DFT results

Q: What does HSE give for ZrTiCoGe (space group Pmc2₁)?
A: The DOS near EF (about ±0.4 eV) is 0.514 states/eV per atom.